SnNbS3Se [#156] by PBE+D3(BJ) => electronic density of states near the Fermi level (within about 0.2 eV) 0.420 states/eV per atom
PtNiGeSi [Pmn21], +3% uniaxial strain along [010], other dimensions held by PBE => electronic density of states near the Fermi level (within about 0.2 eV) 0.269 states/eV per atom
Mn-Fe-Pt-Ni compound MnFePtNi5 [#25] by PBE => electronic density of states near the Fermi level (within about 0.2 eV) 0.757 states/eV per atom, spin polarisation near the Fermi level -25.80 %, largest on-site spin moment 3.288 μB
ScHfCu2 [P4/mmm] by AM05 => electronic density of states near the Fermi level (within about 0.2 eV) 1.123 states/eV per atom
RuCuGa [I4mm] by WC => electronic density of states near the Fermi level (within about 0.2 eV) 0.960 states/eV per atom, mean carrier speed at the Fermi energy 2.984 10⁵ m/s
CuCrSeTe [#156] by r2SCAN => electronic density of states near the Fermi level (within about 0.2 eV) 0.204 states/eV per atom, mean carrier speed at the Fermi energy 3.527 10⁵ m/s, spin polarisation near the Fermi level 70.35 %, largest on-site spin moment 3.297 μB
Au3Pd2Cu2Al2 [P3m1], +1.5% uniaxial strain along [0001] by rSCAN => electronic density of states near the Fermi level (within about 0.2 eV) 0.322 states/eV per atom
titanium silicide (TiSi) [#65], +0.5% biaxial strain parallel to (010) by PBEsol => electronic density of states near the Fermi level (within about 0.2 eV) 0.535 states/eV per atom, mean carrier speed at the Fermi energy 4.447 10⁵ m/s, E_strain 0.296 meV per atom, avg. in-plane stress (+ = tension) 1.103 GPa